crystal & space group & case & functional & remark & result \\
\hline
Mg at the Ir/SiO$_{2}$ coincidence phase boundary, (111) plane of Ir against the O-terminated (0001) plane of α-quartz SiO$_{2}$ & - & Γ = 1/0.83 atoms/nm², 13:4 interface supercell, twisted by 13.9°, SiO$_{2}$ lattice strained -0.4% and -0.4% & DFT-r2SCAN & this method missed its lab check; an idealized interface, with no sites tried inside the SiO2; the partner has distorted; a lower, rearranged form isn't counted; the fracture surfaces are metastable; the bare oxygen-rich face may have a lower form & Rice-Wang change in the work of separation per solute atom (negative if embrittling) (solute on the Ir fracture surface) 2.18 eV; change in the work of separation per area (solute on the Ir fracture surface) 0.42 J/m² \\
monoclinic zirconium(IV) oxide & P2$_{1}$/c & niobium dopant on a zirconium site complexed with a vacant oxygen site, charge 0, spin 1/2, on the O site with 4 Zr at a mean 2.21 Å, about C1 symmetry, nucleus: Zr with 6 O at 2.04 to 2.25 Å, 3.46 Å from the atom with the most spin & DFT-HSE06 & hardly checked against measurements for such a metal; the isotropic part is numerically unsure by about 3 MHz; the isotropic part lacks core polarization & principal ⁹¹Zr hyperfine value (smallest in size) 5.61 MHz; principal ⁹¹Zr hyperfine value (middle in size) 8.26 MHz; principal ⁹¹Zr hyperfine value (largest in size) 8.46 MHz \\